Computed values

r2SCAN on r2SCAN+rVV10 geometries run on freestanding (100)-oriented Hf0.5Zr0.5O2 thin film 6 cation layers thick, cut from the ferroelectric orthorhombic Pca2_1 phase, polar axis c, Hf and Zr in alternate planes, 1×2 cell, bare, doped with 2 Nd for Hf and 1 O vacancy per 51 Å² cell, dopants in the middle layers (remark: not checked against measurements; the doped film is only metastable) finished: ΔE_sol for host + hexagonal Nd2O3 → Nd-doped host + monoclinic HfO2 = 0.729 eV per Nd
r2SCAN on r2SCAN+rVV10 geometries run on a free-standing (110) film of 6 cation layers cut from rutile (P42/mnm) TiO2, 2×1 cell, bare, doped with 2 Nd for Ti and 1 O vacancy per 38 Å² cell, dopants in the outermost cation layer (remark: not checked against measurements) finished: solution energy (taking up hexagonal Nd2O3 and giving off rutile TiO2) = 0.309 eV per Nd, Δ(E_vac,near − E_vac,far) on doping (faces near to and far from the dopants) = 0.08 eV